Q: What does HSE06 give for the Gd-Y-Zn-Al compound GdY2Zn6Al6 [No. 69]?
A: The net magnetic moment is 0.48 μB/atom.

Q: What does SOGGA give for Fe5Co2Ni [Cmm2] (-2% uniaxial strain along [100])?
A: The net magnetic moment is 2.01 μB/atom.

Q: What does r2SCAN+D3(BJ) give for Zr2VS4Te2 [No. 8]?
A: The net magnetic moment is 0.15 μB/atom.

Q: What does r2SCAN give for rhombohedral dichromium triselenide?
A: The net magnetic moment is 1.20 μB/atom.

Q: What does AM05 give for infinite-layer CaCoO2 [No. 123] (at a pressure of 4 GPa)?
A: The net magnetic moment is 0.48 μB/atom.

Task: estimate the r2SCAN result for Mn4Fe4Co [I4/mmm].
Answer: net magnetic moment 1.87 μB/atom

Q: What does HSE06 give for the cesium uranium silver sulfide CsUAgS3 [No. 63]?
A: The net magnetic moment is 0.33 μB/atom.

Task: estimate the HSE06 result for Ba2LaRuO6 [R-3] (+1.6% uniaxial strain along [1-100]).
Answer: net magnetic moment 0.30 μB/atom